r²SCAN+rVV10 on rescaled r²SCAN geometries gives migration of the nitrogen interstitial in VSi2 (P6_222, #180) (remark: not checked against measurements; by separate channels that join only at a higher energy) an energy barrier to diffusion parallel to the (001) plane uncorrected for zero-point vibrations of 0.79 eV and a diffusion barrier in the (001) plane with r2SCAN zero-point correction of 0.75 eV. PBEsol on rescaled r²SCAN geometries gives migration of the fluorine interstitial in TaB2 (P6/mmm, #191) (remark: not checked against measurements; the real crystal is probably full of vacancies, unlike this ideal one) an energy barrier to diffusion parallel to the (001) plane uncorrected for zero-point vibrations of 0.41 eV and a diffusion barrier in the (001) plane with r2SCAN zero-point correction of 0.40 eV. RPBE on rescaled r²SCAN geometries gives migration of the oxygen interstitial in W2C (P-31m, #162) (remark: not checked against measurements) an energy barrier to diffusion parallel to the (001) plane uncorrected for zero-point vibrations of 0.87 eV and a diffusion barrier in the (001) plane with r2SCAN zero-point correction of 0.83 eV. r2SCAN meta-GGA predicts that migration of the carbon interstitial in WSi2 (I4/mmm, #139) (remark: not checked against measurements) has an energy barrier to diffusion parallel to the (001) plane uncorrected for zero-point vibrations of 0.81 eV and a migration energy Em within the (001) plane including zero-point energy of 0.77 eV.